Relaxed structures from a DFT study of interstitial Ti at the perfect 60° dislocation in Si (Fd-3m)

They can include metastable forms and reference structures, such as a clean host or a free molecule. Learned potentials proposed many of the starting structures, and made any amorphous part.

The defect in the dipole's cell (Si576Ti, charge +1, net moment 3 μB), relaxed in r2SCAN:
577
Lattice="18.2425 -18.9558 -1.0481 21.6862 18.9558 0.6063 0 0 15.3992" pbc="T T T"
Si 23.822 -0.405 -0.18
Si 25.961 0.44 -0.192
Si 17.627 -2.761 -0.061
Si 19.822 -16.2 0.007
Si 22.108 -15.401 0.02
Si 22.26 -5.926 0.049
Si 15.477 -3.597 0.006
Si 22.105 -3.561 -0.033
Si 24.314 -2.742 -0.012
Si 15.487 -15.432 0.061
Si 15.638 -13.081 0.131
Si 22.273 -13.033 0.07
Si 24.546 -12.27 0.111
Si 17.843 -12.249 0.086
Si 17.89 -9.89 0.105
Si 24.593 -9.876 0.108
Si 20.101 -9.085 0.081
Si 13.5 -6.831 0.143
Si 20.048 -6.722 0.05
Si 26.843 -6.651 0.123
Si 15.642 -5.949 0.086
Si 29.097 -3.31 0.14
Si 11.299 -3.179 0.141
Si 13.543 -9.149 0.172
Si 26.849 -9.076 0.168
Si 29.096 -5.763 0.186
Si 11.343 -9.878 0.338
Si 31.539 -2.638 0.348
Si 10.892 -0.93 0.33
Si 32.237 -0.331 0.443
Si 9.128 -6.141 0.479
Si 38.795 -0.425 0.511
Si 34.51 0.396 0.513
Si 6.913 -6.781 0.601
Si 9.144 -3.855 0.586
Si 34.956 2.73 0.721
Si 4.99 -2.744 0.753
Si 30.835 3.85 0.876
Si 33.03 6.772 0.876
Si 5.435 -0.409 0.967
Si 7.71 0.311 1.037
Si 1.146 0.413 0.972
Si 30.814 6.133 0.996
Si 8.399 2.62 1.132
Si 28.597 9.869 1.135
Si 29.058 0.885 1.151
Si 28.684 3.143 1.254
Si 10.841 3.289 1.341
Si 10.839 5.743 1.296
Si 26.417 6.832 1.327
Si 13.086 9.059 1.314
Si 26.395 9.148 1.297
Si 24.298 13.075 1.344
Si 17.671 5.913 1.431
Si 24.284 5.943 1.383
Si 13.092 6.633 1.359
Si 19.88 6.715 1.426
Si 19.831 9.078 1.397
Si 15.341 9.861 1.373
Si 22.04 9.888 1.367
Si 22.092 12.246 1.39
Si 15.39 12.256 1.371
Si 17.663 13.021 1.411
Si 24.457 15.425 1.415
Si 15.616 2.724 1.494
Si 22.314 2.747 1.539
Si 17.822 3.548 1.51
Si 24.461 3.595 1.458
Si 17.832 15.389 1.46
Si 20.117 16.189 1.473
Si 13.974 -0.459 1.674
Si 20.542 -0.413 1.729
Si 16.113 0.388 1.663
Si 22.72 0.405 1.738
Si 27.185 -0.305 1.754
Si 18.758 -15.398 1.943
Si 18.756 -3.567 1.881
Si 25.544 -3.502 1.945
Si 14.375 -2.809 1.926
Si 20.941 -2.761 1.87
Si 16.522 -16.237 1.967
Si 18.929 -13.038 2
Si 21.167 -12.237 1.995
Si 21.219 -9.869 2.005
Si 16.796 -9.096 2.035
Si 23.457 -9.081 2.023
Si 16.738 -6.743 2.011
Si 23.419 -6.701 1.986
Si 18.922 -5.927 1.967
Si 25.654 -5.886 2.024
Si 12.363 -3.908 2.046
Si 27.787 -2.617 2
Si 14.579 -12.26 2.065
Si 14.613 -9.924 2.093
Si 27.973 -9.922 2.111
Si 30.229 -6.622 2.136
Si 12.434 -6.191 2.121
Si 32.518 -5.882 2.244
Si 10.236 -9.166 2.301
Si 32.64 -3.495 2.281
Si 34.987 -2.762 2.346
Si 31.18 0.705 2.264
Si 10.228 -6.864 2.364
Si 35.5 -0.432 2.437
Si 5.865 -5.96 2.548
Si 8.126 -2.95 2.545
Si 37.77 0.382 2.454
Si 5.939 -3.634 2.647
Si 31.768 2.929 2.746
Si 33.968 3.614 2.663
Si 10.846 -0.898 2.775
Si 34.059 5.944 2.77
Si 2.19 -0.396 2.897
Si 4.478 0.406 2.936
Si 8.568 -0.668 2.958
Si 4.952 2.743 2.993
Si 29.716 6.818 2.976
Si 29.696 9.124 3.027
Si 7.299 3.465 3.059
Si 7.418 5.856 3.092
Si 27.54 6.061 3.212
Si 9.707 6.598 3.197
Si 11.961 9.901 3.221
Si 25.296 9.949 3.206
Si 12.148 2.624 3.322
Si 27.7 3.653 3.269
Si 14.283 5.876 3.305
Si 16.517 6.692 3.344
Si 23.18 6.748 3.297
Si 16.479 9.072 3.308
Si 23.125 9.098 3.286
Si 18.717 9.862 3.323
Si 18.771 12.229 3.333
Si 25.342 12.274 3.256
Si 21.011 13.031 3.328
Si 25.539 2.753 3.388
Si 14.394 3.494 3.384
Si 21.156 3.569 3.423
Si 20.999 5.928 3.359
Si 21.189 15.392 3.387
Si 23.432 16.222 3.37
Si 12.69 0.305 3.502
Si 18.979 2.746 3.456
Si 17.22 -0.424 3.631
Si 19.385 0.4 3.623
Si 23.936 -0.394 3.683
Si 26.113 0.469 3.693
Si 22.11 -3.555 3.816
Si 17.635 -2.767 3.796
Si 24.327 -2.744 3.841
Si 19.822 -16.196 3.858
Si 15.468 -15.431 3.899
Si 22.104 -15.394 3.869
Si 22.271 -13.028 3.919
Si 17.841 -12.25 3.934
Si 20.101 -9.084 3.929
Si 20.05 -6.719 3.896
Si 15.64 -5.957 3.941
Si 22.264 -5.922 3.897
Si 15.487 -3.602 3.851
Si 11.222 -2.998 3.855
Si 15.631 -13.077 3.97
Si 24.544 -12.266 3.958
Si 17.889 -9.89 3.953
Si 24.592 -9.874 3.956
Si 26.848 -9.077 4.016
Si 13.511 -6.873 4.048
Si 26.839 -6.652 3.971
Si 29.09 -5.766 4.032
Si 29.082 -3.316 3.982
Si 13.543 -9.184 4.051
Si 11.336 -9.907 4.193
Si 31.504 -2.643 4.189
Si 32.056 -0.307 4.211
Si 9.14 -6.094 4.317
Si 34.402 0.409 4.325
Si 6.925 -6.748 4.443
Si 9.136 -3.796 4.41
Si 38.807 -0.43 4.364
Si 5.015 -2.747 4.62
Si 34.926 2.733 4.557
Si 30.801 3.774 4.743
Si 33.015 6.74 4.731
Si 1.134 0.42 4.815
Si 5.536 -0.422 4.857
Si 30.802 6.073 4.859
Si 7.88 0.29 4.975
Si 8.432 2.626 4.993
Si 28.62 9.898 4.98
Si 26.406 6.954 5.141
Si 26.393 9.246 5.127
Si 10.856 3.297 5.2
Ti 26.526 4.491 5.234
Si 10.845 5.747 5.15
Si 24.239 5.979 5.236
Si 13.095 6.636 5.211
Si 13.087 9.06 5.165
Si 15.342 9.86 5.225
Si 22.042 9.882 5.225
Si 22.095 12.242 5.245
Si 15.392 12.252 5.223
Si 24.305 13.067 5.209
Si 15.609 2.724 5.343
Si 28.737 2.932 5.318
Si 24.314 3.533 5.313
Si 17.669 5.91 5.284
Si 19.88 6.711 5.283
Si 19.831 9.076 5.251
Si 17.664 13.016 5.261
Si 17.835 15.381 5.31
Si 24.473 15.422 5.28
Si 20.117 16.185 5.321
Si 22.195 2.717 5.388
Si 17.823 3.543 5.365
Si 13.843 -0.503 5.497
Si 16.009 0.377 5.498
Si 20.546 -0.42 5.559
Si 22.719 0.39 5.555
Si 18.759 -3.573 5.734
Si 20.943 -2.766 5.72
Si 27.259 -0.335 5.69
Si 16.507 -16.233 5.809
Si 18.75 -15.401 5.792
Si 18.924 -13.04 5.85
Si 21.165 -12.24 5.847
Si 23.416 -6.705 5.837
Si 18.929 -5.931 5.818
Si 12.292 -3.737 5.809
Si 25.542 -3.511 5.8
Si 14.379 -2.811 5.763
Si 14.594 -12.275 5.92
Si 21.216 -9.871 5.856
Si 16.8 -9.095 5.885
Si 23.455 -9.085 5.873
Si 16.745 -6.741 5.861
Si 12.389 -6.062 5.937
Si 25.651 -5.893 5.877
Si 27.792 -2.651 5.865
Si 14.628 -9.949 5.953
Si 27.973 -9.917 5.961
Si 30.229 -6.615 5.985
Si 10.246 -9.142 6.143
Si 32.517 -5.872 6.088
Si 32.64 -3.481 6.121
Si 10.223 -6.84 6.205
Si 34.986 -2.757 6.187
Si 35.464 -0.42 6.244
Si 31.368 0.655 6.228
Si 37.752 0.386 6.283
Si 5.882 -5.956 6.407
Si 8.187 -2.95 6.42
Si 5.983 -3.626 6.511
Si 29.089 0.869 6.453
Si 33.998 3.625 6.526
Si 31.809 2.936 6.618
Si 34.072 5.95 6.627
Si 2.169 -0.392 6.726
Si 4.439 0.418 6.745
Si 4.952 2.749 6.834
Si 29.723 6.855 6.809
Si 8.77 -0.726 6.915
Si 7.299 3.48 6.899
Si 7.417 5.867 6.937
Si 29.707 9.155 6.878
Si 9.707 6.605 7.046
Si 27.523 6.197 7.096
Si 23.131 9.092 7.147
Si 11.962 9.906 7.07
Si 25.314 9.921 7.103
Si 25.36 12.258 7.117
Si 12.15 2.592 7.18
Si 25.553 2.778 7.244
Si 14.39 3.484 7.238
Si 14.279 5.869 7.158
Si 21.002 5.922 7.216
Si 16.513 6.688 7.196
Si 23.186 6.74 7.185
Si 16.477 9.067 7.158
Si 18.714 9.859 7.175
Si 18.768 12.226 7.184
Si 21.006 13.028 7.179
Si 21.181 15.388 7.235
Si 23.417 16.227 7.212
Si 18.98 2.745 7.318
Si 21.158 3.564 7.327
Si 27.664 3.856 7.269
Si 17.218 -0.42 7.446
Si 12.752 0.279 7.425
Si 23.828 -0.399 7.528
Si 19.396 0.398 7.457
Si 25.975 0.436 7.509
Si 17.626 -2.762 7.639
Si 19.823 -16.199 7.705
Si 22.108 -15.401 7.719
Si 20.049 -6.72 7.75
Si 22.261 -5.924 7.749
Si 15.476 -3.597 7.706
Si 22.108 -3.557 7.668
Si 24.32 -2.74 7.691
Si 15.48 -15.431 7.76
Si 15.636 -13.08 7.831
Si 22.273 -13.033 7.769
Si 24.547 -12.27 7.81
Si 17.842 -12.249 7.785
Si 17.889 -9.889 7.804
Si 24.593 -9.876 7.808
Si 20.101 -9.084 7.78
Si 13.499 -6.832 7.843
Si 26.842 -6.651 7.823
Si 15.641 -5.95 7.785
Si 29.098 -3.312 7.844
Si 11.299 -3.179 7.841
Si 13.541 -9.15 7.872
Si 26.849 -9.077 7.867
Si 29.096 -5.764 7.888
Si 11.341 -9.881 8.04
Si 31.539 -2.638 8.049
Si 10.892 -0.931 8.03
Si 32.234 -0.33 8.144
Si 9.128 -6.142 8.18
Si 38.796 -0.424 8.208
Si 34.507 0.397 8.212
Si 6.913 -6.782 8.302
Si 9.144 -3.856 8.286
Si 34.946 2.733 8.42
Si 4.99 -2.744 8.454
Si 30.811 3.844 8.584
Si 33.026 6.769 8.577
Si 5.435 -0.409 8.666
Si 7.71 0.311 8.736
Si 1.146 0.414 8.67
Si 30.81 6.13 8.703
Si 8.4 2.62 8.832
Si 28.598 9.868 8.84
Si 29.061 0.868 8.893
Si 10.841 3.289 9.041
Si 10.839 5.743 8.995
Si 13.085 9.059 9.014
Si 26.4 9.136 9.01
Si 24.298 13.074 9.05
Si 28.696 3.111 9.148
Si 17.67 5.912 9.133
Si 24.286 5.935 9.099
Si 13.092 6.634 9.059
Si 19.879 6.713 9.135
Si 26.423 6.815 9.054
Si 19.831 9.076 9.1
Si 15.341 9.861 9.073
Si 22.04 9.885 9.078
Si 22.093 12.243 9.094
Si 15.389 12.256 9.07
Si 17.663 13.021 9.11
Si 24.457 15.425 9.116
Si 15.616 2.723 9.197
Si 22.313 2.745 9.246
Si 17.821 3.547 9.22
Si 24.463 3.586 9.166
Si 17.832 15.389 9.159
Si 20.117 16.189 9.172
Si 13.974 -0.458 9.374
Si 20.537 -0.414 9.429
Si 16.113 0.388 9.363
Si 22.715 0.404 9.441
Si 27.174 -0.311 9.468
Si 18.758 -15.397 9.641
Si 18.756 -3.568 9.58
Si 25.543 -3.505 9.647
Si 14.376 -2.808 9.626
Si 20.94 -2.761 9.571
Si 16.522 -16.237 9.662
Si 18.928 -13.037 9.699
Si 21.167 -12.237 9.694
Si 21.218 -9.87 9.704
Si 16.796 -9.097 9.735
Si 23.456 -9.081 9.722
Si 16.738 -6.743 9.711
Si 23.418 -6.702 9.686
Si 18.922 -5.928 9.667
Si 25.653 -5.889 9.725
Si 12.364 -3.907 9.745
Si 27.785 -2.621 9.705
Si 14.578 -12.26 9.765
Si 14.612 -9.924 9.793
Si 27.973 -9.923 9.811
Si 30.229 -6.623 9.837
Si 12.436 -6.189 9.821
Si 32.518 -5.883 9.943
Si 10.238 -9.161 10.003
Si 32.641 -3.496 9.981
Si 34.988 -2.762 10.044
Si 31.192 0.699 9.979
Si 10.23 -6.861 10.065
Si 35.503 -0.432 10.133
Si 5.864 -5.961 10.25
Si 8.125 -2.95 10.245
Si 37.772 0.382 10.151
Si 5.939 -3.635 10.346
Si 33.964 3.616 10.367
Si 10.846 -0.898 10.475
Si 31.761 2.932 10.457
Si 34.058 5.946 10.473
Si 2.19 -0.395 10.595
Si 4.478 0.407 10.635
Si 8.568 -0.668 10.657
Si 4.953 2.744 10.692
Si 29.715 6.832 10.677
Si 29.699 9.135 10.736
Si 7.299 3.465 10.758
Si 7.418 5.856 10.792
Si 9.707 6.598 10.897
Si 11.961 9.9 10.921
Si 25.305 9.939 10.925
Si 12.147 2.623 11.022
Si 14.282 5.876 11.006
Si 27.549 6.058 10.954
Si 16.515 6.692 11.045
Si 23.183 6.731 11.02
Si 16.479 9.072 11.008
Si 23.134 9.086 10.991
Si 18.716 9.862 11.025
Si 18.771 12.23 11.033
Si 25.344 12.266 10.957
Si 21.01 13.033 11.029
Si 25.551 2.789 11.114
Si 14.393 3.493 11.086
Si 21.173 3.56 11.147
Si 27.627 3.735 11.113
Si 21.001 5.918 11.063
Si 21.189 15.393 11.087
Si 23.432 16.224 11.069
Si 12.69 0.305 11.202
Si 18.991 2.747 11.161
Si 17.221 -0.424 11.331
Si 19.384 0.4 11.325
Si 23.92 -0.396 11.389
Si 26.086 0.482 11.39
Si 22.108 -3.556 11.517
Si 17.635 -2.767 11.495
Si 24.324 -2.743 11.541
Si 19.822 -16.195 11.556
Si 15.473 -15.431 11.596
Si 22.104 -15.394 11.568
Si 22.271 -13.028 11.618
Si 17.842 -12.25 11.633
Si 20.101 -9.085 11.628
Si 20.049 -6.72 11.596
Si 15.641 -5.956 11.64
Si 22.262 -5.923 11.597
Si 15.488 -3.602 11.551
Si 11.221 -2.998 11.555
Si 15.632 -13.077 11.669
Si 24.544 -12.266 11.657
Si 17.889 -9.89 11.653
Si 24.591 -9.874 11.656
Si 26.848 -9.078 11.716
Si 13.513 -6.871 11.748
Si 26.839 -6.653 11.672
Si 29.09 -5.767 11.733
Si 29.082 -3.317 11.684
Si 13.545 -9.182 11.751
Si 11.339 -9.903 11.895
Si 31.508 -2.646 11.889
Si 32.076 -0.314 11.916
Si 9.137 -6.095 12.017
Si 34.415 0.407 12.025
Si 6.923 -6.753 12.143
Si 9.136 -3.797 12.11
Si 38.807 -0.429 12.063
Si 5.015 -2.746 12.32
Si 34.933 2.732 12.255
Si 33.017 6.744 12.434
Si 1.134 0.42 12.514
Si 30.804 3.785 12.463
Si 5.536 -0.422 12.557
Si 30.803 6.084 12.561
Si 7.88 0.29 12.674
Si 8.432 2.626 12.692
Si 28.599 9.894 12.682
Si 10.845 5.747 12.85
Si 26.417 6.867 12.836
Si 26.392 9.177 12.826
Si 10.854 3.297 12.9
Si 24.292 5.945 12.937
Si 13.095 6.635 12.911
Si 13.087 9.059 12.865
Si 19.833 9.074 12.95
Si 15.341 9.86 12.924
Si 22.044 9.882 12.923
Si 22.096 12.243 12.944
Si 15.392 12.252 12.922
Si 24.305 13.069 12.906
Si 15.611 2.724 13.042
Si 28.726 2.979 13.036
Si 24.44 3.589 13.022
Si 17.669 5.908 12.983
Si 19.88 6.709 12.983
Si 17.664 13.017 12.96
Si 17.835 15.382 13.009
Si 24.472 15.422 12.978
Si 20.116 16.187 13.02
Si 22.295 2.752 13.085
Si 17.826 3.541 13.065
Si 13.843 -0.503 13.197
Si 16.01 0.377 13.198
Si 20.548 -0.416 13.26
Si 22.71 0.409 13.254
Si 18.76 -3.572 13.434
Si 20.943 -2.762 13.42
Si 27.246 -0.326 13.381
Si 16.51 -16.233 13.507
Si 18.752 -15.401 13.491
Si 18.925 -13.041 13.55
Si 21.165 -12.24 13.546
Si 23.415 -6.706 13.537
Si 18.93 -5.93 13.518
Si 12.292 -3.737 13.508
Si 25.54 -3.512 13.499
Si 14.379 -2.811 13.463
Si 14.597 -12.274 13.62
Si 21.216 -9.872 13.555
Si 16.802 -9.094 13.585
Si 23.455 -9.086 13.573
Si 16.746 -6.74 13.561
Si 12.388 -6.062 13.637
Si 25.65 -5.894 13.576
Si 27.787 -2.645 13.561
Si 14.631 -9.949 13.653
Si 27.973 -9.918 13.661
Si 30.229 -6.617 13.684
Si 10.242 -9.143 13.842
Si 32.517 -5.874 13.788
Si 32.642 -3.483 13.822
Si 10.222 -6.84 13.903
Si 34.987 -2.758 13.887
Si 35.47 -0.422 13.946
Si 31.378 0.651 13.924
Si 37.755 0.385 13.984
Si 5.881 -5.956 14.105
Si 8.187 -2.95 14.119
Si 29.097 0.871 14.102
Si 5.983 -3.626 14.211
Si 34.015 3.624 14.226
Si 31.832 2.933 14.315
Si 34.076 5.95 14.326
Si 2.168 -0.391 14.426
Si 4.438 0.418 14.445
Si 4.951 2.749 14.534
Si 29.708 6.852 14.512
Si 8.77 -0.725 14.615
Si 7.298 3.48 14.599
Si 7.417 5.867 14.637
Si 29.703 9.152 14.572
Si 9.706 6.604 14.746
Si 27.553 3.906 14.811
Si 27.501 6.187 14.759
Si 23.137 9.091 14.84
Si 11.962 9.904 14.77
Si 25.319 9.921 14.779
Si 25.36 12.256 14.811
Si 12.15 2.592 14.879
Si 25.555 2.788 14.944
Si 14.39 3.483 14.936
Si 14.279 5.868 14.857
Si 21.008 5.917 14.911
Si 16.513 6.687 14.894
Si 23.189 6.738 14.861
Si 16.477 9.067 14.857
Si 18.713 9.86 14.872
Si 18.768 12.227 14.883
Si 21.006 13.031 14.876
Si 21.181 15.39 14.934
Si 23.417 16.228 14.91
Si 18.994 2.747 15.012
Si 21.178 3.558 15
Si 17.22 -0.419 15.147
Si 12.753 0.279 15.125
Si 19.396 0.4 15.155
